Crystal & System & Theory & Remark & Initial-state Zn 1s binding-energy shift (relative to its element's mean in the defect-free film) [eV] & Initial-state Zn 1s binding-energy shift (relative to the same atom without the defect) [eV] \\
\hline
amorphous In-Ga-Zn oxide (In:Ga:Zn = 2:1:2) & Zn atom (bonded to 4 O; 3.28 Å from the defect) at interstitial H (charge -1; as a hydroxyl; nearest metals Zn at 2.6 Å, In at 2.7 Å, In at 2.7 Å, In at 2.8 Å and Zn at 3.0 Å) & r2SCAN & not checked against measurements; a learned potential made the glass; metals trap two of the electrons, and in HSE06 such forms are almost never as stable as charge +1; includes a lasting rearrangement of the glass; without the cell's charged background, about 0.2 eV higher per unit of positive charge; with the core hole its sign may differ & 0.08 & 0.29 \\